First-principles data

tetragonal tin(II) oxide, B_Sn, 1/16 substitution
functional: PBEsol
remark: doubtful: it includes the strain energy of another functional's geometry
substitution energy: -0.09 eV

CoVO4 (Cmcm), (100) surface, 8.1 Å film
functional: r2SCAN+rVV10
remark: doubtful
magnetic moment: 0.22 μB per atom

LiBaInCl6 (P312), Cl_i[0], supercell of 27 atoms
functional: WC
net spin moment of the cell: 1 μB
largest spin moment on one atom: 0.501 μB

InGa3N2Sb2 (Cm), (010) slab, t_film = 5.7 Å
functional: HSE06
calculated band gap: 1.26 eV

SrNi3Si2 (P6_3/mmc), V_Sr[0], 36-atom supercell, referenced to the pure elements
functional: r2SCAN
formation energy: 3.22 eV

CrRu3 (P-6m2), (11-20) slab, t_film = 6.7 Å
functional: r2SCAN+rVV10
work function: 4.47 eV

SiO2 (C2), Sb substituting for Si (site 4 of 4), 25% Sb
functional: WC
net spin moment of the cell: 1 μB
largest spin moment on one atom: 0.206 μB

In (P63/m), (10-11) surface, 8.2 Å film
functional: BLYP
density of states within about 0.2 eV of the Fermi level: 0.432 states/eV per atom

copper sesquioxide (Cmmm), Cu_i[0], in the copper-rich limit, using a cell of 30 atoms
functional: GAM
remark: doubtful: it includes the strain energy of another functional's geometry
formation energy: 1.21 eV

BaPt2As2 (I4/mmm), Ge substituting for As, 1 in 10
functional: PBEsol
density of states within about 0.4 eV of the Fermi level: 0.478 states/eV per atom

Fe2Co5Ge (Pbam), (100) surface, 7.3 Å film
functional: r2SCAN
surface energy: 2.16 J/m²

CsCl-type caesium hydride (Pm-3m), (110) slab, t_film = 15.8 Å
functional: HSE06
remark: doubtful: the cell, or its vacuum, may be too small for this result
calculated band gap: 2.80 eV
lab value: CsH (Fm-3m): band gap 4.4 eV (at zero pressure)

Zr4Rh4SbAs3 (P-43m)
functional: LDA
remark: doubtful: it includes the strain energy of another functional's geometry
formation energy: -1.03 eV per atom

Cs2IrF2Br4 (C2/m), Bi substituting for Ir, 1 in 4
functional: r2SCAN
net spin moment of the cell: 3.944 μB
largest spin moment on one atom: 0.688 μB

Mn2Ge (P6_3/mmc), Sb_Ge, 1/12 substitution
functional: HSE12s
density of states within about 0.4 eV of the Fermi level: 0.398 states/eV per atom
spin polarisation near the Fermi level: -40.75 %
net spin moment of the cell: 84.6 μB
largest spin moment on one atom: 3.761 μB

Sr2Au3AgAl4 (C222), Cd_Al (site 3 of 3), 1/12 substitution
functional: optB88-vdW
remark: doubtful: it includes the strain energy of another functional's geometry
substitution energy: 0.54 eV

Mn4As6S3 (R3m), P_As (site 2 of 4), 1/12 substitution
functional: PBEsol
substitution energy: -0.41 eV

Hf3NbC2Si2 (P3m1), (11-20) slab, t_film = 8.0 Å
functional: r2SCAN+rVV10
work function: 3.58 eV

Hf2B3 (Cmcm), (100) slab, t_film = 3.4 Å
functional: r2SCAN
mean distance to the nearest neighbour: 2.002 Å
distance between the film's outermost nuclei: 3.029 Å
shortest distance between two atoms: 1.811 Å

Rh4Co (R-3m)
functional: MACE-MPA-0 (machine-learned potential)
elastic constant C44: 120.2 GPa
Poisson's ratio (Hill average): 0.280
longitudinal speed of sound in a polycrystal: 6.252 km/s
transverse speed of sound in a polycrystal: 3.457 km/s
elastic Debye temperature: 478.7 K

Zr5C2N3 (I4/mmm), (110) surface, 6.9 Å film
functional: HSE06
density of states within about 0.2 eV of the Fermi level: 0.228 states/eV per atom

SrLaAuSTe2 (Cmcm), (010) slab, t_film = 7.2 Å
functional: TM
electron affinity: 3.03 eV

Hg2Zn4STe5 (Cm)
functional: r2SCAN+D3(BJ)
calculated widest gap near the Fermi level: 0.623 eV
calculated gap between filled and empty levels: 0.623 eV

CoPtNi3Al3 (P4mm)
functional: LDA
calculated band gap: 0.00 eV